formula, space group, case, functional, remark, result
amorphous Si3N4 with 4.3 NH2 and 4.3 NH per nm², -, "N atom (bonded to 3 H, and to Si of the surface; donating an H bond to N) of intact adsorbed NH3, coverage 0.86 per nm²", r²SCAN ΔSCF on r²SCAN+rVV10 geometries, "its lab check passed, but had no case like this; one small patch, and a learned potential made the glass; the surface is metastable, as it has a lower form", N 1s XPS peak position on a binding-energy scale zeroed at the adsorbate-free surface's vacuum level and calibrated with one measured line 404.62 eV; N 1s CLS relative to the substrate component 3.60 eV; initial-state part of BE(N 1s) − BE(substrate N 1s) 2.41 eV; N 1s final-state shift vs. the substrate line 1.19 eV
amorphous InGaZnO_x (In/Ga/Zn molar ratio 1/2/1), -, "O atom (bonded to 2 In and 2 Zn at 2.06 to 2.14 Å), defect-free, quenched sample 3", HSE06 on r²SCAN geometries, such values missed their lab check; a learned potential made the glass, ¹⁷O NMR quadrupolar coupling parameter C_Q 1.95 MHz
"C(ads) on the (Ni,Si)-terminated (111) face of NiSi", -, "axes b < a < c, 1.3 C atoms/nm², most stable site", r²SCAN+rVV10 on rescaled rev-vdW-DF2 geometries, the same calculation in rev-vdW-DF2 missed its lab check on pure metals, adsorption energy of carbon with respect to gaseous CH₄ less 2 H₂ (negative values are exothermic) 2.03 eV
As2Se3, C2/m, interstitial B, r²SCAN+rVV10, -, Bader charge of the B atom in charge state +3 0.72 e; Bader charge of the B atom in charge state +1 0.63 e; Bader charge of the B atom in charge state -3 0.59 e